Calculated properties

monoclinic HfO2 in P21/c, interstitial Ir, net spin 1 μB at charge 0 and 0 μB at charge -1, in a metastable form at charge -1 / HISS (remark: one charge is never the lowest (negative U); such values missed their lab check) / vertical optical emission energy, conduction band to defect, charge 0 before capture: 0.30 eV / vertical optical ionization energy, electron to the conduction band, initial charge state -1: 3.18 eV
homogeneous gas-phase protolytic reaction between InCl$_3$ and HI producing InCl$_2$I and HCl / transition-state theory with Eckart tunneling on r2SCAN-D4//ωB97X-D3(BJ) (remark: the same calculation in ωB97M-V missed its lab check on rates; overstated, as the saddle lies below the reactants) / log10(k$_∞$/cm³ molecule⁻¹ s⁻¹) at 100 °C: -9.7 / log10(k$_∞$/cm³ molecule⁻¹ s⁻¹) at 200 °C: -10.0 / log10(k$_∞$/cm³ molecule⁻¹ s⁻¹) at 300 °C: -10.3 / log10(k$_∞$/cm³ molecule⁻¹ s⁻¹) at 400 °C: -10.7
Ta2Si in I4/mcm, interstitial Ta / r2SCAN (remark: this method missed its lab check on diffusion in compounds; its lowest form is Ta on Si's site plus Si interstitial) / in-plane migration energy E$_m$ (⊥ c): 1.47 eV / Q⊥c (formation plus migration), stoichiometric crystal at 300 °C: 8.99 eV / diffusion barrier within the basal plane with the lowest metastable state along the pathway as the energy zero: 0.81 eV / migration energy E$_m$ (∥ c): 1.42 eV / Q∥c (formation plus migration), stoichiometric crystal at 300 °C: 8.94 eV / migration barrier along the c axis relative to the lowest metastable state on the path: 0.76 eV
bare W(110), reaction HfCl4 → HfCl3* + Cl* at a full inhibitor layer of butyl(dimethylamino)dimethylsilane (bound by SiMe2(nBu)(NMe2) → SiC8H20N* + ½ H2; 2.0 per nm²), less one molecule per cell,, 1.48 nm² cell, gas at 10 Pa / transition-state theory on rev-vdW-DF2//r2SCAN+rVV10 (remark: not checked against measurements; from a constrained structure, not a true saddle; the rate leaves out the wait in a deeper state, so may be far too fast; the top may be a constrained point on the way into the layer; with estimated vibrations) / base-10 logarithm of the per-site net rate in s⁻¹ at 150 °C, assuming no competing reactions: 2.4 / base-10 logarithm of the per-site net rate in s⁻¹ at 250 °C, assuming no competing reactions: 1.8 / base-10 logarithm of the per-site net rate in s⁻¹ at 350 °C, assuming no competing reactions: 1.4
NO adsorbed on α-cristobalite SiO$_2$(101) with a mixed termination of 2.4 trimethylsiloxy and 2.4 OH nm⁻², coverage 0.61 per nm², reacted: CH3NO (with CH3 from the surface, on Si) / HSE06-D3//r2SCAN+rVV10 (remark: not checked against measurements; one of several forms of this termination; other products may be lower) / reactive adsorption energy E$_{ads}$ vs. gas-phase adsorbate (more negative = stronger binding): -1.09 eV
H-covered Ge(001)-2×1, reaction H* + H* → H2(g) (recombinative desorption; both atoms leave one Ge atom) with both atoms from the first of two neighbouring top atoms that aren't dimerised (GeH-H and SnH-H), 2.56 nm² cell / transition-state theory on RPBE//r2SCAN+rVV10 (remark: r2SCAN+rVV10 missed its lab check on barriers) / log10(k/s⁻¹) at 300 °C: 0.7 / log10(k/s⁻¹) at 400 °C: 2.6 / log10(k/s⁻¹) at 500 °C: 4.1
amorphous InGaZnO4 of low density (5.24 g/cm³), O atom (bonded to 1 In, 1 Ga and 1 Zn; 3.25 Å from the defect) at interstitial H (charge -1; as a hydroxyl; nearest metals Ga at 2.6 Å, In at 2.7 Å, In at 2.7 Å, In at 2.9 Å and Zn at 3.0 Å) / r2SCAN (remark: such values missed their lab check; a learned potential made the glass; metals trap two of the electrons, and in HSE06 such forms are almost never as stable as charge +1; includes a lasting rearrangement of the glass) / ¹⁷O quadrupole coupling C_Q (eQV_zz/h): 5.04 MHz / EFG asymmetry parameter η: 0.31
amorphous In-Ga mixed oxide with a molar In-to-Ga ratio of 1:1, O atom (neighbours Ga at 1.83 Å (which has 4 O), Ga at 1.86 Å (4 O), Ga at 1.96 Å (5 O)), no defects, quench #3, broadening = 1 eV, energy calibrated to expt. ZnO peak / r2SCAN with a full core hole (remark: such values missed their lab check; a learned potential made the glass) / O K-edge absorption onset at a cross section of 0.25 Mb: 533.11 eV / center of mass of the O K-edge XAS spectrum between 528 and 548 eV: 538.69 eV / energy of the 1st of 2 peaks in the oxygen K-edge X-ray absorption spectrum: 535.5 eV / O K-edge photoabsorption peak location (no. 2 of 2): 543.2 eV